Compound	Space group	Case	Method	Remark	Result
the gas-phase ion-pair formation e⁻ + PdCl2(PMe3) → PdCl(PMe3)⁺ + Cl⁻ + e⁻	-	-	B2GP-PLYP-D3(BJ)//ωB97X-D3(BJ)	not checked against measurements	reaction threshold energy from thermochemistry at 0 K 6.93 eV
o-hafnium dioxide	Pca21	Y(Hf), total magnetization (μB): 2 for q = +1, 1 for q = 0	DFT (r2SCAN)	the same atoms are lower as another defect; one charge would lose its carrier to a band; from an extrapolated curve; such barriers missed their lab check, and real ones can be far lower	classical hole capture barrier at charge 0 from the configuration coordinate diagram 0.23 eV; Marcus hole-capture barrier, q = 0 0.23 eV
ruthenium aluminide (RuAl)	Pm-3m	under equibiaxial tensile strain in the (110) plane, relaxed along the normal	DFT (r2SCAN)	run without spin, though a magnetic state lies lower at the highest stress; past the first instability in r2SCAN	E_strain at 8% biaxial strain 173.7 meV atom⁻¹; E_strain at 10% biaxial strain 251.9 meV atom⁻¹; E_strain at 11.1% biaxial strain 296.9 meV atom⁻¹; E_strain at 12% biaxial strain 333.0 meV atom⁻¹; E_strain at 13% biaxial strain 372.7 meV atom⁻¹; E_strain at 14% biaxial strain 410.4 meV atom⁻¹
pristine NiAl(110)	-	surface Al atom (bonded to 6 Ni and 2 Al, and to N of the adsorbate; 0.2 Å above the adsorbate-free surface's top heavy atom) beside intact adsorbed HNEtMe, at a coverage of 1.08/nm²	r2SCAN on r2SCAN+rVV10 geometries	-	ground-state QTAIM charge of Al 1.74 e; net Bader charge of the core-ionized aluminum atom, core-hole charge included 0.33 e
α-Al2O3	R-3c	W on Al's site, in its lowest form at each charge	hybrid DFT (HSE06)	the supercell may bias an open shell's anisotropy; not checked against measurements	change in defect formation energy at -1.5% volumetric strain under hydrostatic deformation, charge state +1, Fermi level at the VBM 216 meV; change in defect formation energy at +1.5% volumetric strain under hydrostatic deformation, charge state +1, Fermi level at the VBM -207 meV; change in defect formation energy at -2% biaxial strain in the (001) plane for charge state +1, with the Fermi level at the VBM 493 meV; change in defect formation energy at +2% biaxial strain in the (001) plane for charge state +1, with the Fermi level at the VBM -275 meV; formation enthalpy change of the defect in charge state +1 with uniaxial loading along [100] to -1% strain, preferred orientation, Fermi energy at the valence-band edge 80 meV; formation enthalpy change of the defect in charge state +1 with uniaxial loading along [100] to +1% strain, preferred orientation, Fermi energy at the valence-band edge -63 meV
SnCl(NH3) + Cl⁻ channel of DEA to gaseous SnCl2(NH3)	-	-	r2SCAN-D4//ωB97X-D3(BJ)	not checked against measurements	reaction threshold energy from thermochemistry at 0 K 0.61 eV
(101) surface of α-cristobalite SiO2 with a single-silanol density of 4.9 nm⁻²	-	C atom (in C4H8O; bonded to 2 H and 2 C; one of 2 alike) of reacted butanal (turned into C4H9O2 (with OH from the slab, on Si)), at a coverage of 0.61/nm²	PBEsol ΔSCF on r2SCAN+rVV10 geometries	its lab check passed, but had no case like this; other products may be lower	C 1s XPS binding energy referred to the vacuum level of the surface before adsorption and calibrated to a single measured peak 290.15 eV
gaseous SnCl3	-	name: tin trichloride	ωB97X-D3(BJ)	-	energy of zero-point vibrations 0.091 eV
hydroxyl-covered monoclinic ZrO2(-111) with a bridging OH density of 4.5 × 10¹⁴ cm⁻²	-	C atom (in C9H24N3Zr; bonded to 3 H and N; one of 3 alike) of the adsorbed product of the step O-H* + Zr(NEtMe)4 → O-Zr(NEtMe)3* + HNEtMe, at a coverage of 0.75/nm²	r2SCAN on r2SCAN+rVV10 geometries	the product may have lower forms	ground-state QTAIM charge of C 0.28 e; net Bader charge of the core-ionized carbon atom, core-hole charge included -0.82 e; screening electrons gained by the adsorbate with the core hole (Bader count, which overstates charge transfer) 0.17; range (max − min) of C 1s shifts over like atoms in the initial-state approximation 0.11 eV
SiO on Si-terminated CoSi2(111)	-	-	r2SCAN+rVV10//rev-vdW-DF2	the same calculation in rev-vdW-DF2 missed its lab check on binding energies	ΔG of adsorption at 200 °C and a pressure of 10 Pa, harmonic adsorbate model -1.60 eV; ΔG of adsorption at 300 °C and a pressure of 10 Pa, harmonic adsorbate model -1.35 eV; ΔG of adsorption at 400 °C and a pressure of 10 Pa, harmonic adsorbate model -1.10 eV
added Mg atom in organosilicate glass (SiCOH), methyl-to-silicon ratio 2:3	-	mean over the most stable site of each cell	PBEsol on r2SCAN geometries	not checked against measurements; the glass is a bond-switching model	transition level ε(2+/0) measured from the VBM 3.13 eV
the gas-phase reaction cyclo[CH(SiCl3)CHCHCHCH] → cyclo[C(SiCl2)CHCHCHCH] + HCl	-	-	ωB97M(2)//PBE0-D3(BJ)	not checked against measurements	ΔHr(T = 298 K) 298.3 kJ/mol